Computed values

tetragonal VNbO4 (vanadium niobium oxide) (#113) | CHGNet 0.3.0 (machine-learned potential) | volume: 12 Å3/atom
ordered In0.5Ga0.5Te, Va_In[0] in a sheet, simulation box of 36 atoms | PBEsol (remark: doubtful) | work function φ: 4.7 eV